Computed values

* monoclinic Cs$_{2}$H$_{2}$P$_{2}$O$_{7}$ (space group C2/c, #15): hybrid DFT (HSE06) calculated E$_{g}$^dir 7.06 eV, calculated band gap with SOC 7.06 eV
* CsNbN2 (space group Fd-3m): hybrid DFT (HSE06) calculated E$_{g}$^dir 2.58 eV, calculated band gap with SOC 2.56 eV
* triclinic calcium titanium nitride (Ca$_{4}$TiN$_{4}$) (space group P-1, #2): hybrid DFT (HSE06) calculated E$_{g}$^dir 2.63 eV, calculated band gap with SOC 2.48 eV
* SnP2Se3S3 (space group R3): GW (G₀W₀@r2SCAN) calculated E$_{g}$^dir 1.90 eV, quasiparticle renormalization factor Z at the VBM 0.74, quasi-particle pole strength at the conduction band bottom 0.77, calculated band gap with SOC 1.72 eV, calculated minimum direct band gap with spin-orbit coupling 1.81 eV
* monoclinic SrAlH$_{4}$I (space group C2/m, #12): hybrid DFT (HSE06) calculated E$_{g}$^dir 4.62 eV, calculated band gap with SOC 4.32 eV, calculated minimum direct band gap with spin-orbit coupling 4.51 eV
* tetragonal barium strontium bismuth selenide (Ba$_{2}$Sr$_{2}$Bi$_{2}$Se) (space group I4/mmm, #139): hybrid DFT (HSE06) calculated E$_{g}$^dir 0.96 eV, calculated band gap with SOC 0.50 eV, calculated minimum direct band gap with spin-orbit coupling 0.50 eV
* triclinic GdCu(SeO$_{3}$)$_{2}$Cl (space group P-1, #2): hybrid DFT (HSE06) calculated E$_{g}$^dir 3.66 eV
* NaBC4O8 (space group Cmcm): hybrid DFT (HSE06) calculated E$_{g}$^dir 5.46 eV, calculated band gap with SOC 5.41 eV
* monoclinic TiP$_{2}$O$_{7}$ (space group P2$_{1}$, #4): hybrid DFT (HSE06) calculated E$_{g}$^dir 4.73 eV, calculated band gap with SOC 4.63 eV
* NaYSn2Cl8 (space group P2/m): hybrid DFT (HSE06) calculated E$_{g}$^dir 3.96 eV, calculated band gap with SOC 3.85 eV, calculated minimum direct band gap with spin-orbit coupling 3.85 eV
* monoclinic Ba$_{3}$Ca$_{2}$Ge$_{2}$N$_{6}$ (space group C2/c, #15): hybrid DFT (HSE06) calculated E$_{g}$^dir 2.80 eV, calculated band gap with SOC 2.62 eV
* monoclinic KCu$_{4}$MgV$_{3}$O$_{13}$ (space group P2$_{1}$/m, #11): hybrid DFT (HSE06) calculated E$_{g}$^dir 3.30 eV
* hexagonal Li$_{2}$BaSiO$_{4}$ (space group P6$_{3}$cm, #185): DFT (r2SCAN) calculated E$_{g}$^dir 5.32 eV
* triclinic C$_{19}$H$_{14}$O$_{3}$ (space group P-1, #2): hybrid DFT (HSE06) calculated E$_{g}$^dir 3.32 eV, calculated band gap with SOC 3.19 eV
* monoclinic yttrium scandium aluminum oxide (Y$_{2}$ScAlO$_{6}$) (space group P2$_{1}$/c, #14): hybrid DFT (HSE06) calculated E$_{g}$^dir 6.47 eV, calculated band gap with SOC 6.30 eV
* NdErSe3 (space group Cmcm): r2SCAN+rVV10 (remark: 4f levels left out) calculated E$_{g}$^dir 1.16 eV
* Na2PaCl6 (space group P42/mnm): r2SCAN+rVV10 calculated E$_{g}$^dir 1.34 eV, calculated band gap with SOC 1.09 eV
* monoclinic potassium bismuth scandium telluride (K$_{3}$Bi$_{2}$ScTe$_{6}$) (space group C2/m, #12): hybrid DFT (HSE06) calculated E$_{g}$^dir 2.31 eV, calculated band gap with SOC 1.37 eV, calculated minimum direct band gap with spin-orbit coupling 1.59 eV
* AgPbF4 (space group I4/mcm): hybrid DFT (HSE06) calculated E$_{g}$^dir 2.16 eV, calculated band gap with SOC 2.03 eV
* monoclinic rubidium silver americium bromide (Rb$_{2}$AgAmBr$_{6}$) (space group C2/m, #12): hybrid DFT (HSE06) calculated E$_{g}$^dir 1.92 eV
* Cs2NiH4 (space group I4/mmm): hybrid DFT (HSE06) calculated E$_{g}$^dir 2.87 eV, calculated band gap with SOC 2.71 eV
* tetragonal rubidium manganese chloride (Rb$_{3}$MnCl$_{5}$) (space group I4/mcm, #140): hybrid DFT (HSE06) calculated E$_{g}$^dir 5.69 eV
* orthorhombic barium titanium oxide (Ba$_{2}$Ti$_{5}$O$_{9}$) (space group Pmm2, #25): hybrid DFT (HSE06) calculated E$_{g}$^dir 0.63 eV
* Sm3Si2O6Cl5 (space group C2/m): hybrid DFT (HSE06) (remark: 4f levels left out) calculated E$_{g}$^dir 6.14 eV